Task: estimate the r²SCAN result for B2 RuTi (Pm-3m).
Answer: high-energy cut-off of the phonon spectrum 48 meV

Q: What does r²SCAN give for beta1-AlCu3?
A: The high-energy cut-off of the phonon spectrum is 39 meV.

Task: estimate the r²SCAN result for OZr3 (R-3c).
Answer: high-energy cut-off of the phonon spectrum 54 meV

Task: estimate the r²SCAN result for B6Rh8Sr3 (Fmmm).
Answer: high-energy cut-off of the phonon spectrum 83 meV